Simulation summary

Task: estimate the DFT-PBEsol result for an In_Ge center (4-fold site) in a sheet of C3Ge2Pb (biaxial strain ε∥ = +1.2%, In doping level 12.5%).
Answer: height between the outermost atoms 7.835 Å, mean distance from the doped site to its 4 nearest neighbours 2.099 Å and change in area per atom 0.000 %

Task: estimate the DFT (LDA) result for a (001) film of Ba2SnO4 (about 13 Å thick) (remark: doubtful).
Answer: height between the outermost atoms 10.62 Å

Q: What does DFT-PBEsol give for a V_Se^{×} center in a sheet of SSeTi (cell size N_atoms = 36)?
A: The height between the outermost atoms is 3.144 Å, the mean outward shift of the defect site's first shell of neighbours is 0.330 Å and the largest shift of a host atom is 0.335 Å.

Q: What does DFT-PBE give for a Nb_Ti center in a sheet of Se4TiZr (25% Nb doping)?
A: The height between the outermost atoms is 3.231 Å, the mean distance from the doped site to its 6 nearest neighbours is 2.620 Å and the change in area per atom is -0.562 %.

Task: estimate the DFT-PBEsol result for a V_Hf^{×} center in a sheet of Hf2S6Ti (cell size N_atoms = 36).
Answer: height between the outermost atoms 2.902 Å, mean outward shift of the defect site's first shell of neighbours -0.031 Å and largest shift of a host atom 0.095 Å

Task: estimate the DFT-PBEsol result for a Bi_Re center in a sheet of ReS4Ti (biaxial strain ε∥ = -0.75%, Bi doping level 25%).
Answer: height between the outermost atoms 3.268 Å, mean distance from the doped site to its 6 nearest neighbours 2.648 Å and change in area per atom 0.000 %

Task: estimate the DFT-PBEsol result for a V_Ga^{×} center in a sheet of GaInSe2 (cell size N_atoms = 48).
Answer: height between the outermost atoms 3.902 Å, mean outward shift of the defect site's first shell of neighbours -0.317 Å and largest shift of a host atom 0.823 Å

Task: estimate the DFT-PBE result for a neutral Cr vacancy in a sheet of GeCr2SiSe6 (30-atom cell).
Answer: height between the outermost atoms 3.581 Å, mean outward shift of the defect site's first shell of neighbours 0.232 Å and largest shift of a host atom 0.249 Å

Task: estimate the DFT-PBE result for a S_Se^{×} center in a sheet of Ge2SSe (cell size N_atoms = 32).
Answer: height between the outermost atoms 2.551 Å, mean outward shift of the defect site's first shell of neighbours -0.051 Å and largest shift of a host atom 0.104 Å

Q: What does DFT-PBEsol give for a Sb_Sn center in a sheet of OSn (5.56% Sb doping)?
A: The height between the outermost atoms is 2.434 Å, the mean distance from the doped site to its 4 nearest neighbours is 2.132 Å and the change in area per atom is -0.530 %.

Q: What does DFT-r2SCAN give for a Sb_S center in a sheet of GeS (25% Sb doping)?
A: The height between the outermost atoms is 3.110 Å, the mean distance from the doped site to its 3 nearest neighbours is 2.854 Å and the change in area per atom is -3.844 %.

Q: What does DFT-PBEsol give for a (101) slab of H2Ti (about 8 Å thick, with oxygen in place of the outermost hydrogen)?
A: The height between the outermost atoms is 6.763 Å and the distance from a replaced site to the nearest atom of the rest of the film is 1.963 Å.

Q: What does DFT-PBE give for a Sb_Te center in a sheet of MoTe2 (4.17% Sb doping)?
A: The height between the outermost atoms is 3.775 Å, the mean distance from the doped site to its 3 nearest neighbours is 2.790 Å and the change in area per atom is -0.482 %.

Q: What does DFT-r2SCAN give for a Br_S center (4-fold site) in a sheet of BiCaFS2 (12.5% Br doping)?
A: The height between the outermost atoms is 12.36 Å, the mean distance from the doped site to its 4 nearest neighbours is 3.299 Å and the change in area per atom is -1.018 %.

Q: What does DFT-PBEsol give for a Cl_Te center in a sheet of CuTe (6.25% Cl doping)?
A: The height between the outermost atoms is 3.862 Å, the mean distance from the doped site to its 4 nearest neighbours is 2.462 Å and the change in area per atom is 0.476 %.

Task: estimate the DFT-PBEsol result for a P_Te center (site 2 of 4) in a sheet of MoTe4W (6.25% P doping).
Answer: height between the outermost atoms 4.212 Å, mean distance from the doped site to its 3 nearest neighbours 2.437 Å and change in area per atom -1.852 %